Calculations on Th3SeS2 (P-6m2) with DFT-r2SCAN yield a density ρ of 9.12 g/cm³, a ΔE vs. competing phases of 176 meV/atom, an atomization energy per atom of 6.14 eV per atom and a density of states at the Fermi level of 0.77 per eV per atom. With DFT-r2SCAN, we obtain for the (321) surface of Ag4TeO5 (I4/m) (remark: may be polar) a surface energy σ of 0.87 J/m^2. With r2SCAN+rVV10, we obtain for the cadmium gallium tin arsenide CdGa2SnAs4 (I-42m) a density ρ of 5.54 g/cm³, a ΔE vs. competing phases of 24 meV/atom and an atomization energy per atom of 3.17 eV per atom. With DFT-r2SCAN, we obtain for V2FeIr intermetallic (Ama2) a largest atom-resolved magnetic moment of 2.64 μ_B, a net magnetization of 0.34 T and an absolute spin polarisation at the Fermi level of 27 %. Calculations on Th3SbAs3 (P213) with DFT-HSE06 yield a calculated E_g of 0.39 eV. With DFT-r2SCAN, we obtain for the yttrium scandium germanide YSc2Ge (Pnma) a largest atom-resolved magnetic moment of 0.41 μ_B, a net magnetization of 0.00 T, an absolute spin polarisation at the Fermi level of 0.00 % and a lowest energy among non-FM spin configurations, referenced to FM of -15 meV per magnetic atom. With DFT-r2SCAN, we obtain for the technetium germanide Tc9Ge (Amm2) a shear elastic modulus of 104 GPa and a modulus of elasticity in tension of 280 GPa. Calculations on Li10Rh2H7 (P-3m1) with DFT-r2SCAN (remark: the magnetic order is undecided) yield a magnetic moment of 0.00 μ_B/atom. With DFT-r2SCAN, we obtain for Th3Mo2Os5 intermetallic (R-3m) a magnetic moment of 0.00 μ_B/atom. With DFT-r2SCAN, we obtain for the tin silicide Sn2Si (C2/c) a volume per atom of 30.4 Å³ per atom. Calculations on the ruthenium iridium selenide RuIrSe4 (P-3m1) with r2SCAN+rVV10 yield a formation energy of -0.22 eV per atom. With DFT-r2SCAN, we obtain for BeB2O4 (Pna21) a magnetic moment of 0.00 μ_B/atom. With DFT-r2SCAN, we obtain for the hafnium titanium chromium carbide HfTiCrC (P4mm) a shear elastic modulus of 106 GPa and a modulus of elasticity in tension of 259 GPa. With DFT-r2SCAN, we obtain for BiOF (P4122) an electronic part of the relative permittivity at the r²SCAN level of 3.37. With DFT-HSE06, we obtain for CoInO3 (Cmcm) a calculated E_g of 2.32 eV. Calculations on Mn5SiO12 (Cmmm) with r2SCAN+U yield a magnetic moment of 0.00 μ_B/atom. Calculations on the platinum carbide PtC (P3) with r2SCAN+rVV10 yield a volume per atom of 12.2 Å³ per atom. Calculations on BeNiHfS4 (P4122) with r2SCAN+rVV10 yield a magnetic moment of 0.00 μ_B/atom. With DFT-r2SCAN, we obtain for Mn6CoIr2 intermetallic (C2/m) a formation energy of -0.30 eV per atom. Calculations on the (311) surface of KAu intermetallic (Fm-3m) with DFT-r2SCAN yield a surface energy σ of 0.26 J/m^2. Calculations on Mn5As2Te2 (P-4m2) with DFT-HSE06 yield a calculated minimum vertical gap between the valence and conduction bands of 1.75 eV and a bandgap calculated with spin–orbit coupling (SOC) of 1.28 eV. With DFT-r2SCAN, we obtain for CaYFe2Ge2Si2 (Amm2) a density ρ of 5.20 g/cm³, an atomization energy per atom of 4.56 eV per atom and a density of states at the Fermi level of 0.459 per eV per atom. Calculations on the zinc platinum oxide ZnPtO2 (Pmna) with DFT-r2SCAN yield a magnetic moment of 0.00 μ_B/atom. With r2SCAN+rVV10, we obtain for the tin molybdenum oxide Sn2MoO7 (P-1) a formation energy of -1.97 eV per atom.